Calculations on Sc2SiGeO7 [Imma] with LAK yield a median energy of the optical transitions of 9.477 eV. Calculations on Si2PN [P2/m] with r2SCAN yield a median energy of the optical transitions of 4.604 eV and an energy of mixing from SiN and SiP in the Pnnm structure of 257.3 meV/atom. With r2SCAN, we obtain for ZnCd3Se4 [Amm2] a median energy of the optical transitions of 5.304 eV and an energy of mixing from ZnSe and CdSe in the P42/mnm structure of 13.95 meV/atom. Calculations on Ge2PbSSn2Te4 [P1] with PBEsol0 yield a median energy of the optical transitions of 2.953 eV.